DFT results

Compound & Symmetry & Case & Theory & Result \\
\hline
GdCuMnGe$_{2}$ & I-4m2 & -3.6% biaxial strain in the (100) plane, other dimensions held & PBEsol+DMFT & long-time d-shell moment in the paramagnet (maximum over sites) 2.629 μB; largest instantaneous d-shell moment m$_{inst}$ 3.001 μB \\
L12 CrNi3 & Pm-3m & -1% uniaxial strain along [001] & PBEsol+DMFT & long-time d-shell moment in the paramagnet (maximum over sites) 2.704 μB; largest instantaneous d-shell moment m$_{inst}$ 3.201 μB \\
NbNaTe₂ & P6̄m2 & - & PBEsol+DMFT & long-time d-shell moment in the paramagnet (maximum over sites) 0.000 μB; largest instantaneous d-shell moment m$_{inst}$ 1.772 μB \\
Ti$_{4}$AgAl$_{3}$ & I4/mmm & - & PBEsol+DMFT & long-time d-shell moment in the paramagnet (maximum over sites) 0.338 μB; largest instantaneous d-shell moment m$_{inst}$ 1.684 μB; quasiparticle mass enhancement 1.388 \\